Computed values

| formula | case | theory | remark | lower bound on the orders of magnitude by which uptake is faster on W(110) than on Si3N4 at 150 °C | lower bound on the orders of magnitude by which uptake is faster on W(110) than on Si3N4 at 250 °C | lower bound on the orders of magnitude by which uptake is faster on W(110) than on Si3N4 at 350 °C | upper limit of log10 of the uptake rate on W(110) over that on Si3N4 at 150 °C | upper limit of log10 of the uptake rate on W(110) over that on Si3N4 at 250 °C | upper limit of log10 of the uptake rate on W(110) over that on Si3N4 at 350 °C |
|---|---|---|---|---|---|---|---|---|---|
| bare W(110) versus amorphous Si3N4 with 4.3 NH2 and 4.3 NH per nm² | initial uptake of bis(tert-butylimido)bis(dimethylamido)molybdenum after the inhibitor 3-hexyne (100 Pa; a full layer wherever it stays), precursor at 10 Pa | transition-state theory on optB88-vdW//r2SCAN+rVV10 (no better than guessing on published processes) | r2SCAN+rVV10 missed its lab check on sticking probabilities; first steps on ideal surfaces, not a film's selectivity; one patch of a glass that a learned potential made; the limits are for a further step that takes 1 s or no time; the slab has a lower form; this approach missed its lab check on selectivity; uptake on W(110) is rough | -48.0 | -41.6 | -37.2 | -44.3 | -36.1 | -30.6 |